According to PBE0+D3(BJ), a neutral vacancy on the Ag sublattice (V_Ag) in scheelite-type AgReO4 (48-site supercell) has a total spin moment per cell of 1 μ_B and a maximum local spin moment of 0.143 μ_B. According to r2SCAN+D3(BJ), N substituting for S in rock-salt SrS (Fm-3m) (1 in 27) has a total spin moment per cell of 1 μ_B and a maximum local spin moment of 0.874 μ_B. At the PBEsol level, a neutral vacancy on the N sublattice (V_N) in Cs2LiIrC6N6 (Fm-3m) (32-site supercell) shows a total spin moment per cell of 1 μ_B and a maximum local spin moment of 0.471 μ_B. According to PBE0, a neutral vacancy on the P sublattice (V_P) in ordered AlSb0.5P0.5 (P-4m2) (32-site supercell) has a total spin moment per cell of 1 μ_B and a maximum local spin moment of 0.049 μ_B. According to mBJ, a Pt dopant on a Ru site (Pt_Ru) in RuGe (Pm-3m) (on 1 of 16 sublattice sites) (remark: doubtful) has a total spin moment per cell of 0.222 μ_B and a maximum local spin moment of 0.099 μ_B. According to PBE, a Pd dopant on a Cu site (Pd_Cu) in ordered CuIn0.5Al0.5O2 (C2/m) (x_Pd = 12.5%) has a total spin moment per cell of 0.999 μ_B and a maximum local spin moment of 0.401 μ_B. According to LDA, a Sb dopant on a Se site (Sb_Se) (site 1 of 2) in WSeS (C2/m) (on 1 of 8 sublattice sites) (remark: doubtful: the moment doesn't fit the electron count, so bands are partly filled on this k-mesh) has a total spin moment per cell of 0.554 μ_B and a maximum local spin moment of 0.081 μ_B. At the PBEsol level, an In dopant on a Pb site (In_Pb) in α-PbF2 (on 1 of 8 sublattice sites) shows a total spin moment per cell of 0.999 μ_B and a maximum local spin moment of 0.441 μ_B. At the LDA level, a neutral vacancy on the H sublattice (V_H) in β-CdH2O2 (30-site supercell) shows a total spin moment per cell of 0.962 μ_B and a maximum local spin moment of 0.231 μ_B. According to r²SCAN, a Br dopant on a S site (Br_S) in SrS2 (I4/mcm) (on 1 of 16 sublattice sites) (remark: doubtful) has a total spin moment per cell of 0.333 μ_B and a maximum local spin moment of 0.156 μ_B. According to PBE+D3(BJ), a Ta dopant on a Sn site (Ta_Sn) in SnSSe (P-3m1) (x_Ta = 12.5%) (remark: doubtful: the moment doesn't fit the electron count, so bands are partly filled on this k-mesh) has a total spin moment per cell of 0.555 μ_B and a maximum local spin moment of 0.152 μ_B. At the PBEsol level, a neutral B vacancy (next to 3 N) in InAlBN3 (Cm) (36-atom cell) (remark: doubtful: the moment doesn't fit the electron count, so bands are partly filled on this k-mesh) shows a total spin moment per cell of 1.668 μ_B and a maximum local spin moment of 0.485 μ_B. At the PBEsol level, a F dopant on an O site (F_O) (next to 3 Ca and 3 Sr) in Sr2CaO3 (P-3m1) (-2.4% biaxial strain in the (0001) plane (cubic {111}), 1 in 12 substituted) (remark: doubtful) shows a total spin moment per cell of 0.438 μ_B and a maximum local spin moment of 0.011 μ_B. According to PBEsol, a Cu dopant on a Mg site (Cu_Mg) in MgF2 (Pa-3) (x_Cu = 12.5%) has a total spin moment per cell of 0.999 μ_B and a maximum local spin moment of 0.752 μ_B. According to PBEsol, a Ti dopant on a Nb site (Ti_Nb) in monoclinic YNbO4 (on 1 of 4 sublattice sites) (remark: doubtful: the moment doesn't fit the electron count, so bands are partly filled on this k-mesh) has a total spin moment per cell of 0.875 μ_B and a maximum local spin moment of 0.124 μ_B. At the PBE level, Ge substituting for B in B2S2Te (I41md) (1 in 12) (remark: doubtful: the moment doesn't fit the electron count, so bands are partly filled on this k-mesh) shows a total spin moment per cell of 0.754 μ_B and a maximum local spin moment of 0.114 μ_B. At the PBEsol level, a neutral vacancy on the Ge sublattice (V_Ge) in Rb4GeS4 (P-43m) (36-site supercell) shows a total spin moment per cell of 4 μ_B and a maximum local spin moment of 0.571 μ_B. According to r²SCAN, Ta substituting for Ru in RuSe2 (Pa-3) (1 in 8) has a total spin moment per cell of 2.967 μ_B. According to r²SCAN, neutral antisite Se on the Ga sublattice (Se_Ga) (next to 1 Ga and 3 Te) in a sheet of ordered GaTe0.5Se0.5 (64-site supercell) has a total spin moment per cell of 1 μ_B and a maximum local spin moment of 0.216 μ_B. According to PBE+D3, a Se dopant on a P site (Se_P) (site 3 of 5) in In5GaP5Sb (P3m1) (x_Se = 20%) (remark: doubtful) has a total spin moment per cell of 0.000 μ_B and a maximum local spin moment of 0.000 μ_B. At the r²SCAN level, a neutral O interstitial (O_i) in Fe2TeSO8F2 (C2) (28-site supercell) shows a total spin moment per cell of 0.000 μ_B and a maximum local spin moment of 3.918 μ_B. According to optB88-vdW, a neutral vacancy on the S sublattice (V_S) (site 1 of 3) in Ti2ZrS6 (P-3m1) (36-site supercell) (remark: doubtful: the moment doesn't fit the electron count, so bands are partly filled on this k-mesh) has a total spin moment per cell of 1.131 μ_B and a maximum local spin moment of 0.286 μ_B. According to PBEsol, neutral antisite Te on the Sb sublattice (Te_Sb) (next to 6 Te) in a sheet of ordered BiSbSe0.5Te2.5 (20-site supercell) (remark: doubtful) has a total spin moment per cell of 0.333 μ_B and a maximum local spin moment of 0.067 μ_B. According to PBEsol, a F dopant on an O site (F_O) in Gd2O2Se (P-3m1) (x_F = 25%) has a total spin moment per cell of 27 μ_B and a maximum local spin moment of 6.727 μ_B.